Calculated properties

formula  system  functional  remark  result
substrate-free ZrO$_{2}$ film with a thickness of 8 cation layers, cut parallel to the (111) plane of the polar Pca21 crystal  polar axis ∥ c, surface O-to-F exchange (2 F per O) at a coverage of 4 exchanged O per 46 Å² on each face  r²SCAN+rVV10  not checked against measurements  effective coordination number in cation layer 7 (counted from the polarization's positive face) 6.2; effective coordination number in cation layer 8 (counted from the polarization's positive face) 6.6
substrate-free HfO$_{2}$ film with a thickness of 8 cation layers, cut parallel to the (011) plane of the polar Pca21 crystal  polar c axis, coverage of 1 NH$_{3}$ per 37 Å² on each face  r²SCAN+rVV10  not checked against measurements; it may have no barrier to the lower form; only metastable  effective coordination number in cation layer 7 (counted from the polarization's positive face) 6.4; effective coordination number in cation layer 8 (counted from the polarization's positive face) 5.8
a free-standing (101) film of 8 cation layers cut from polar orthorhombic (Pca21) Hf0.5Zr0.5O2  polar axis c, Hf and Zr in alternate planes, with 1 H2O taken up on each face and 1 × (H⁺ taken off on the positive face and H⁺ added on the negative face) per 37 Å² cell  r²SCAN+rVV10  not checked against measurements  effective coordination number in cation layer 7 (counted from the polarization's positive face) 6.9; effective coordination number in cation layer 8 (counted from the polarization's positive face) 5.7
freestanding (0001)-oriented film of wurtzite AlN (P63mc, 10 cation layers thick)  2×2 cell, with 1 × (N³⁻ added on the positive face and N³⁻ taken off on the negative face) per 33 Å² cell  r²SCAN+rVV10  not checked against measurements  effective coordination number in cation layer 7 (counted from the polarization's positive face) 4.0; effective coordination number in cation layer 8 (counted from the polarization's positive face) 4.0; effective coordination number in cation layer 9 (counted from the polarization's positive face) 4.0; effective coordination number in cation layer 10 (counted from the polarization's positive face) 3.1